When Ba2LaBiO6 in R-3 is calculated with DFT-PBEsol (remark: without LO-TO splitting), the highest-frequency Γ mode without LO–TO splitting is 630 cm⁻¹.